Calculated properties

| formula | symmetry | functional | remark | alloy formation enthalpy from the I-4 parent compounds MgAg2GeS4 and MgAu2GeS4 [meV per atom] |
|---|---|---|---|---|
| MgAgAuGeS4 | I-4 | PBEsol+D3(BJ) | doubtful: the cell and its end members may not have kept one structure | 0.090 |